Computed values

According to r2SCAN+rVV10, NiMn₂Te₆ (P3̄1m) has a volume of 25.3 Å3/atom.